(001) rocksalt LaAs surface, film 6.2 angstroms in thickness / PET-OMAD-S (machine-learned potential) / surface formation energy 0.45 J/m^2